## amino-functionalized HfO2(001) (monoclinic phase, μ-NH2 coverage 3.8/nm², μ-OH coverage 3.8/nm²), reaction [C6H6N]* + HfCl4 → Cl* + [C6H6N]HfCl3 at a full inhibitor layer of aniline (bound by aniline + NH2* → C6H6N* + NH3; 3.8 per nm²), supercell area 1.06 nm², p_gas = 10 Pa
transition-state theory on rev-vdW-DF2//r2SCAN+rVV10 results
remark: not checked against measurements; no saddle was found; the products lie above the transition state; the slab has a lower form; with estimated vibrations
log10 of the reactive sticking coefficient at 250 °C: -8.6